DFT results

crystal, case, method, remark, result
surface reaction Ta(CH3O)5(NH)* → Ta(CH3O)5* + NH* on the N termination of ε-phase TaN(10-11), -, rev-vdW-DF2, this method missed its lab check; a much lower path may exist, energy barrier for the surface reaction from the adsorbed initial state 1.88 eV
"short-circuited metal-insulator-metal stack (metal: Pt(111), insulator: wurtzite Al0.67Sc0.33N(0001))", "8 cation planes thick, ordered alloy with zigzag chains of the rarer cation, fcc Pt strained to fit the film, abrupt single-domain model, with W in place of the metal of the electrode's first plane at its top interface, polarized away from the top interface", r²SCAN+rVV10, not checked against measurements, bulk-normalized out-of-plane polarization at the film's midplane 108 %